First-principles data

Cu in Fm-3m, shear displacement of 1/2[1-10] across the (110) slip plane | RPBE on r²SCAN geometries (remark: not checked against measurements) | γus (normal relaxation only): 635 mJ/m²
NiSi2 in Fm-3m, slip by 1/2[1-10] on (111), between atomic planes 1.55 Å apart | r2SCAN (remark: not checked against measurements; the true top may lie between two points) | γus (normal and lateral relaxation): 709 mJ/m² | fractional slip displacement at the energy maximum, with lateral as well as normal relaxation: 0.25
BeSe in F-43m, shear displacement of 1/2[110] across the (001) slip plane, interlayer distance across the slip plane: 1.29 Å | LDA on r²SCAN geometries (remark: not checked against measurements) | γus (normal and lateral relaxation): 2660 mJ/m²
InP in F-43m, shear displacement of 1/6[11-2] across the (111) slip plane, glide-type plane, not shuffle | HSE06 on r²SCAN geometries (remark: not checked against measurements) | γus (normal relaxation only): 1111 mJ/m² | γ-surface energy at the full slip vector, atoms relaxed only perpendicular to the slip plane: 20.8 mJ/m²
RhAl in Pm-3m, shear displacement of 1/2[1-11] across the (110) slip plane | RPBE on r²SCAN geometries (remark: not checked against measurements; the energy rises all the way to the end) | γus (normal relaxation only): 1131 mJ/m²
Ge in P63/mmc, [0001](10-10) slip, interlayer distance across the slip plane: 2.31 Å | LDA on r²SCAN geometries (remark: not checked against measurements) | γus (normal relaxation only): 1054 mJ/m²
BeTe in F-43m, shear displacement of 1/6[11-2] across the (111) slip plane, glide-set slip next to an existing ISF, twinning path | HSE06 on r²SCAN geometries (remark: not checked against measurements) | unstable SFE with respect to the perfect crystal, out-of-plane relaxation only: 886 mJ/m² | generalized stacking fault energy (GSFE) at the end of the slip path, referenced to the perfect crystal, relaxed only normal to the fault plane: 23.5 mJ/m²
CoSi2 in Fm-3m, shear displacement of 1/2[110] across the (001) slip plane, interlayer distance across the slip plane: 1.33 Å | PBEsol on r²SCAN geometries (remark: not checked against measurements) | γus (normal relaxation only): 3081 mJ/m²
Rh in Fm-3m, slip by 1/6[11-2] on (111), under 3% compressive strain along the plane's normal, counting the work against that constant stress | LDA on r²SCAN geometries (remark: not checked against measurements) | γus (normal relaxation only): 656 mJ/m² | γ-surface energy at the full slip vector, atoms relaxed only perpendicular to the slip plane: 231 mJ/m²
RuAl in Pm-3m, shear displacement of 1/2[1-11] across the (110) slip plane, 2% biaxial tensile strain in the plane | r2SCAN (remark: not checked against measurements; this method probably overstates the magnetism) | γus (normal and lateral relaxation): 994 mJ/m² | fractional slip displacement at the energy maximum, with lateral as well as normal relaxation: 0.48
GaP in F-43m, shear displacement of 1/6[11-2] across the (111) slip plane, glide set, p = 2×10²⁰ cm⁻³ | HSE06 on r²SCAN geometries (remark: not checked against measurements) | γus (normal relaxation only): 1366 mJ/m² | γ-surface energy at the full slip vector, atoms relaxed only perpendicular to the slip plane: 37.3 mJ/m²
TiSi2 in P6222, shear displacement of 1/3[11-20] across the (0001) slip plane, interlayer distance across the slip plane: 2.19 Å | RPBE on r²SCAN geometries (remark: not checked against measurements) | γus (normal and lateral relaxation): 1212 mJ/m²
CoAl in Pm-3m, [001](110) slip, in-plane biaxial strain of −2% (negative = compressive) | r2SCAN (remark: not checked against measurements) | γus (normal relaxation only): 2279 mJ/m² | normalized displacement at the GSFE curve maximum, with atoms relaxed only normal to the fault plane: 0.5 | peak restoring shear stress from the GSFE curve, normal-only relaxation: 25.86 GPa
AlSb in F-43m, slip by 1/2[1-10] on (111), in the shuffle set, with 2×10²⁰ free holes per cm³ | LDA on r²SCAN geometries (remark: not checked against measurements) | γus (normal relaxation only): 839 mJ/m²
ZrN in Fm-3m, shear displacement of 1/2[1-10] across the (111) slip plane | r2SCAN (remark: not checked against measurements) | γus (normal and lateral relaxation): 1498 mJ/m² | fractional slip displacement at the energy maximum, with lateral as well as normal relaxation: 0.29
SiC in P63mc, shear displacement of 1/3[-12-10] across the (10-10) slip plane, narrowly spaced planes, interplanar spacing 0.89 Å | PBEsol on r²SCAN geometries (remark: not checked against measurements) | γus (normal and lateral relaxation): 3793 mJ/m²
PdGe in Pnma, [001](010) slip, spacing of the two atomic layers either side of the cut: 1.78 Å, lattice constants in the order b < a < c | PBEsol on r²SCAN geometries (remark: not checked against measurements) | γus (normal relaxation only): 1284 mJ/m²
InSb in F-43m, slip by 1/2[1-10] on (111), in the shuffle set, under 2% compressive biaxial strain in the plane | r2SCAN (remark: not checked against measurements) | γus (normal relaxation only): 695 mJ/m² | normalized displacement at the GSFE curve maximum, with atoms relaxed only normal to the fault plane: 0.5 | peak restoring shear stress from the GSFE curve, normal-only relaxation: 5.26 GPa
MoSi2 in I4/mmm, shear displacement of 1/2[1-11] across the (110) slip plane, glide-plane interlayer distance 2.20 Å, compressed 3% perpendicular to the slip plane, enthalpy at that constant normal stress | LDA on r²SCAN geometries (remark: not checked against measurements) | γus (normal relaxation only): 2639 mJ/m²
BAs in F-43m, slip by 1/2[1-10] on (111), in the shuffle set, with 10×10²⁰ free electrons per cm³ | r2SCAN (remark: not checked against measurements) | γus (normal and lateral relaxation): 2460 mJ/m² | fractional slip displacement at the energy maximum, with lateral as well as normal relaxation: 0.5
W in Im-3m, shear displacement of 1/2[11-1] across the (112) slip plane | RPBE on r²SCAN geometries (remark: not checked against measurements) | γus (normal relaxation only): 1768 mJ/m²
RuGa in Pm-3m, [001](110) slip | LDA on r²SCAN geometries (remark: not checked against measurements) | γus (normal relaxation only): 850 mJ/m²
HfB2 in P6/mmm, slip by 1/3[11-2-3] on (01-11), between atomic planes 1.43 Å apart | PBEsol on r²SCAN geometries (remark: not checked against measurements) | γus (normal relaxation only): 4459 mJ/m²
InAs in F-43m, shear displacement of 1/2[1-10] across the (111) slip plane, shuffle-type slip, 10×10²⁰ e⁻/cm³ of free carriers | PBEsol on r²SCAN geometries (remark: not checked against measurements) | γus (normal relaxation only): 585 mJ/m²
BN in P63mc, shear displacement of 1/3[-12-10] across the (10-10) slip plane, narrowly spaced planes, interplanar spacing 0.73 Å | HSE06 on r²SCAN geometries (remark: not checked against measurements) | γus (normal relaxation only): 4788 mJ/m²
Cu3Au in Pm-3m, shear displacement of 1/6[11-2] across the (111) slip plane, interplanar spacing at the slip plane 2.12 Å, 2% biaxial tensile strain in the slip plane | r2SCAN (remark: not checked against measurements) | γus (normal relaxation only): 221 mJ/m² | normalized displacement at the GSFE curve maximum, with atoms relaxed only normal to the fault plane: 0.6 | peak restoring shear stress from the GSFE curve, normal-only relaxation: 3.67 GPa | γ-surface energy at the full slip vector, atoms relaxed only perpendicular to the slip plane: 189 mJ/m²
NiAl in Pm-3m, [001](110) slip, normal strain of +3% across the plane (positive = tensile), σ⊥ held at the resulting value and its work included | RPBE on r²SCAN geometries (remark: not checked against measurements) | γus (normal relaxation only): 824 mJ/m²
RuTi in Pm-3m, shear displacement of 1/2[1-11] across the (110) slip plane | LDA on r²SCAN geometries (remark: not checked against measurements) | γus (normal relaxation only): 1849 mJ/m² | γ-surface energy at the full slip vector, atoms relaxed only perpendicular to the slip plane: 1316 mJ/m²
ZnTe in F-43m, slip by 1/2[1-10] on (111), in the shuffle set, with 2×10²⁰ free electrons per cm³ | r2SCAN (remark: not checked against measurements) | γus (normal relaxation only): 724 mJ/m² | normalized displacement at the GSFE curve maximum, with atoms relaxed only normal to the fault plane: 0.5 | peak restoring shear stress from the GSFE curve, normal-only relaxation: 5.58 GPa
ZnS in P63mc, shear displacement of 1/3[-12-10] across the (10-10) slip plane, narrowly spaced planes, interplanar spacing 1.10 Å | HSE06 on r²SCAN geometries (remark: not checked against measurements) | γus (normal relaxation only): 1153 mJ/m²
GaAs in F-43m, slip by 1/2[1-10] on (111), in the shuffle set, under 3% compressive strain along the plane's normal, counting the work against that constant stress | HSE06 on r²SCAN geometries (remark: not checked against measurements) | γus (normal and lateral relaxation): 1219 mJ/m²
WSi2 in I4/mmm, shear displacement of 1/2[1-11] across the (110) slip plane, glide-plane interlayer distance 2.20 Å, compressed 3% perpendicular to the slip plane, enthalpy at that constant normal stress | PBEsol on r²SCAN geometries (remark: not checked against measurements) | γus (normal relaxation only): 2664 mJ/m²